formula; space group; case; theory; remark; result
TaS2; R-3m; Ge substituting for S (site 1 of 2), 25% Ge; rVV10; -; D(E) averaged from about 0.4 eV below to about 0.4 eV above EF 0.514 states/eV per atom
Sn2SiSe2S2; Cm; -; mBJ; doubtful: the cells may differ in a second way, such as a distortion that only some of them made, so their differences needn't come from the stated change; hole effective mass (harmonic mean over directions) 0.538 m₀